DFT results

| crystal | symmetry | case | functional | remark | result |
|---|---|---|---|---|---|
| vacant O site near the boundary between non-crystalline Al₂O₃ and non-crystalline SiO₂ | - | 0.6 Å into the amorphous Al2O3 from interface 1, total charge +2, reaction: H in the O vacancy + H on a nearby anion → the vacancy + H2 | HISS + transition-state theory with a kT/h prefactor | one path at one site in one model; the H2 is bound to the site; not checked against measurements | log10 kf (kf in s⁻¹, ZPE-corrected) at 125 °C -0.8; log10 kf (kf in s⁻¹, ZPE-corrected) at 400 °C 5.0; decadic logarithm of the ZPVE-corrected rate constant of the reverse reaction in s⁻¹ at 125 °C 10.5; decadic logarithm of the ZPVE-corrected rate constant of the reverse reaction in s⁻¹ at 400 °C 11.7 |
| O-substituted N site in an a-SiO₂ stack with TaN(001) electrodes on both sides and 4.0 more O per square nanometre | - | 3.5 Å inside the electrode from interface 2, at a site bonded to 6 Ta, 8.0×10¹³ per cm² | r2SCAN meta-GGA | one site in one model; the defect moves or rebonds away from this site; only its sign was checked against measurements | electron barrier shift (positive for an increase in effective work function) -0.02 eV |
| beta-silicon nitride | - | nitrogen–silicon divacancy (V_N–V_Si), on the N site with 3 Si neighbours at a mean 1.73 Å, net spin 2 μB at charge +1 and 1 μB at charge 0 | HSE06 hybrid DFT | - | generalized coordinate change ΔQ, charge states +1/0 1.45 amu^½ Å; maximum displacement of any atom between the q = +1 and q = 0 geometries 0.25 Å |
| bare Ru(0001) | - | reaction Ru(EtCp)2 → C14H17Ru* + H* (dissociative adsorption), 1.01 nm² cell | transition-state theory on r2SCAN+rVV10 | this method missed its lab check on barriers; crowded by its periodic images | log k (base 10, s⁻¹) referenced to the adsorbed state, T = 100 °C 3.0; log k (base 10, s⁻¹) referenced to the adsorbed state, T = 200 °C 5.0; log k (base 10, s⁻¹) referenced to the adsorbed state, T = 300 °C 6.4; log k (base 10, s⁻¹) referenced to the adsorbed state, T = 400 °C 7.4 |
| α-quartz SiO₂(0001) at a coverage of 9.7 F nm⁻² | - | etch step (*O)2SiF2 + HCl(g) → (*O)SiClF2 + *OH (HCl breaking the Si-O back bond), 1.44 nm² cell | RPBE//r2SCAN+rVV10 | not checked against measurements | adsorption energy ΔE_ads of the unreacted species (more negative = more strongly bound) 0.09 eV; relative energy of the product (separated reactants = 0) 0.99 eV; ΔE_rxn (separated reactants → product, best site found) 0.49 eV |
| HZO | Pc | F at the O position (F_O), polar orthorhombic phase, Hf and Zr in alternate (001) planes, charge 0, spin 1/2, on the O site with 1 Hf and 2 Zr at a mean 2.11 Å, about C1 symmetry, nucleus: Zr with 7 O at 2.07 to 2.22 Å, 3.33 Å from the atom with the most spin | DD-PBE0 on HSE06 geometries | not checked against measurements | ⁹¹Zr quadrupole coupling constant CQ 13.6 MHz |
| O-deficient site (V_O) with added F close to the a-SiO₂/a-InGaZnO₄ interface | - | 1.2 Å into the amorphous InGaZnO4 from interface 2 | HSE06 hybrid DFT | one site in one model; not checked against measurements | binding energy with respect to atomic F (positive = exothermic binding), q = +1 → +1 5.57 eV; energy released on binding a free F atom, with the Fermi level at the conduction-band minimum of amorphous InGaZnO₄ 4.73 eV |
| Y₅Pt₃ | P6₃/mcm | r2SCAN structure | HSE06 + Boltzmann transport with a constant mean free path | not checked against measurements | orbital MR (B ⊥ I, Bλ = 100 T nm, three-axis average) 2.9 %; orbital MR (B ⊥ I, Bλ = 1000 T nm, three-axis average) 64 %; longitudinal orbital magnetoresistance Δρ/ρ at Bℓ = 100 T nm, averaged over three axes 1.2 %; longitudinal orbital magnetoresistance Δρ/ρ at Bℓ = 1000 T nm, averaged over three axes 25 % |
| bare W(110) | - | ordered monolayer of the carboxylic acid C12H24O2 (R-COOH → RCOO* + ½ H2, R = undecyl), 4.72 molecules per nm², 1 per cell | BEEF-vdW on rev-vdW-DF2 geometries | this kind of calculation missed its lab check; such changes were mostly too negative | coating-induced work function change -2.04 eV |
| amorphous Ga-Zn oxide (Ga:Zn = 1:1) | - | O atom (bonded to 2 Ga and 1 Zn; 2.68 Å from the defect) at interstitial H (charge +1; as a hydroxyl; nearest metals Zn at 2.4 Å, Zn at 2.4 Å, Zn at 2.5 Å, Ga at 2.6 Å and Ga at 2.7 Å) | HSE06 on r2SCAN geometries | such values missed their lab check; a learned potential made the glass; includes a lasting rearrangement of the glass | oxygen-17 quadrupolar coupling C_Q 4.80 MHz |
| a-InZnO (In:Zn = 1:3) | - | O atom (bonded to 1 In and 3 Zn; 4.00 Å from the defect) at an O vacancy (charge 0; the missing O was bonded to 2 In and 1 Zn; nearest metals Zn at 1.6 Å, In at 1.9 Å, In at 2.3 Å, Zn at 2.7 Å and Zn at 3.1 Å) | LAK on r2SCAN geometries | such values missed their lab check; a learned potential made the glass; it may ionize in a larger cell | oxygen-17 quadrupolar coupling C_Q 2.95 MHz |
| fluorinated α-Al2O3(0001), with 15.3 bridging F per nm² | - | band of the Al-F stretch of F bonded to two Al (mixed with the skeletal bend at Al bonded to three F and three O; motion of the slab's own bonds; 20 modes per cell), 1.4 nm² cell | DFT (PBEsol) | not checked against measurements | out-of-plane IR intensity per cell 0.0 km/mol |